Computed values

| crystal | space group | case | theory | remark | result | lab value |
|---|---|---|---|---|---|---|
| Ti8C5 | R-3m | under an applied pressure of 4 GPa | revPBE | - | near-Fermi-level density of states (DOS, window half-width ≈ 0.4 eV) 0.494 states/eV per atom | - |
| NaMnVF6 | P42nm | - | DFT-LDA | - | near-Fermi-level density of states (DOS, window half-width ≈ 0.4 eV) 0.458 states/eV per atom; spin polarization near E_F 100 %; largest on-site spin moment 4.097 μ_B | - |
| WNbSe2Te2 | P3m1 | under biaxial strain of +1.6% in the (0001) plane, other dimensions fixed | rev-vdW-DF2 | doubtful | near-Fermi-level density of states (DOS, window half-width ≈ 0.4 eV) 0.477 states/eV per atom | - |
| RbAgCuBr4 | P42/mmc | +2% (100) biaxial strain | RPBE | - | near-Fermi-level density of states (DOS, window half-width ≈ 0.4 eV) 0.311 states/eV per atom; energy difference ΔE with respect to the unstrained lattice 1.835 meV/atom; average in-plane stress (tensile positive) 0.403 GPa | - |
| CuZnO2 | P3m1 | - | optB88-vdW+U | - | near-Fermi-level density of states (DOS, window half-width ≈ 0.4 eV) 0.627 states/eV per atom | - |
| ordered Ni2Ge0.25Si0.75 | Imm2 | under an applied pressure of 4 GPa | r2SCAN meta-GGA | - | near-Fermi-level density of states (DOS, window half-width ≈ 0.4 eV) 0.480 states/eV per atom | - |
| Se2MoO9 | Cmmm | under an applied pressure of 3 GPa | DFT (PBE) | doubtful | near-Fermi-level density of states (DOS, window half-width ≈ 0.4 eV) 0.261 states/eV per atom | - |
| Hf2TiNb4N7 | Imm2 | +2.25% [100]/[001] shear strain | DFT (PBEsol) | - | near-Fermi-level density of states (DOS, window half-width ≈ 0.4 eV) 0.417 states/eV per atom; energy difference ΔE with respect to the unstrained lattice 4.244 meV/atom; shear stress 5.704 GPa | - |
| hematite (Fe2O3) | - | FM | WC | - | near-Fermi-level density of states (DOS, window half-width ≈ 0.4 eV) 1.223 states/eV per atom; spin polarization near E_F -24.62 %; largest on-site spin moment 3.128 μ_B | Fe2O3 (hematite, R-3c): ordered moment 4.9 μB (for Fe, bulk) |
| In3Ag5O4 | C2/m | under an applied pressure of 2 GPa | DFT (PBE) | - | near-Fermi-level density of states (DOS, window half-width ≈ 0.4 eV) 0.225 states/eV per atom | - |
| SnSi5Ge5C | Pm | under uniaxial strain of -1% in the [100] direction | DFT (PBEsol) | - | near-Fermi-level density of states (DOS, window half-width ≈ 0.4 eV) 0.124 states/eV per atom; energy difference ΔE with respect to the unstrained lattice 0.768 meV/atom; uniaxial stress (+ tensile, − compressive) -1.238 GPa | - |
| Ga-I | - | - | r2SCAN+rVV10 | - | near-Fermi-level density of states (DOS, window half-width ≈ 0.4 eV) 0.176 states/eV per atom | - |
| RuPt2Ni3Si6 | P4mm | - | DFT (PBEsol) | - | near-Fermi-level density of states (DOS, window half-width ≈ 0.4 eV) 0.291 states/eV per atom; spin polarization near E_F 8.41 %; largest on-site spin moment 0.410 μ_B | - |
| TaWMo2Se8 | Pmm2 | +2.4% biaxial strain in the (010) plane | PBE+D3(BJ) | doubtful | near-Fermi-level density of states (DOS, window half-width ≈ 0.4 eV) 0.260 states/eV per atom | - |
| Co2Ni3Si10 | I4/mmm | -1.5% (001) biaxial strain | DFT (PBE) | - | near-Fermi-level density of states (DOS, window half-width ≈ 0.4 eV) 0.171 states/eV per atom; energy difference ΔE with respect to the unstrained lattice 3.849 meV/atom; average in-plane stress (tensile positive) -3.180 GPa | - |
| La2Ru6InSi3 | Pmm2 | +3% uniaxial strain along [001], other dimensions held | DFT (PBE) | - | near-Fermi-level density of states (DOS, window half-width ≈ 0.4 eV) 0.827 states/eV per atom | - |